Simulation summary

InGaZnO4 with an amorphous structure, O atom (bonded to 1 Ga and 3 Zn; 3.14 Å from the defect) at interstitial H (charge +1; as a hydroxyl; nearest metals Ga at 2.5 Å, Ga at 2.6 Å, In at 2.6 Å, Ga at 2.9 Å and Zn at 3.1 Å) | LAK on r2SCAN geometries (remark: such values missed their lab check; a learned potential made the glass) | NQCC C_Q for ¹⁷O: 3.25 MHz